Task: estimate the r2SCAN+rVV10, quasi-harmonic to first order result for AlSb.
Answer: linear thermal expansivity α averaged from 300 K to 1000 K using the r2SCAN meta-GGA 4.9 10⁻⁶/K, constant-volume thermal pressure coefficient at 300 K from the r2SCAN functional 0.73 MPa/K, Grüneisen γ (300 K, r²SCAN) 0.57, r2SCAN-calculated average linear thermal expansivity at T = 300 K 4.3 10⁻⁶/K, coefficient of thermal expansion α_a in the a direction at 300 K calculated with r2SCAN 4.3 10⁻⁶/K and coefficient of thermal expansion α_b in the b direction at 300 K calculated with r2SCAN 4.3 10⁻⁶/K
In experiments on AlSb (F-43m), the Grüneisen parameter is 0.6 (high-temperature value, thermal expansion), the linear thermal expansion coefficient is 4.88 10⁻⁶/K (zincblende) and the linear thermal expansion coefficient is 4.2 10⁻⁶/K (sphalerite, 300 K).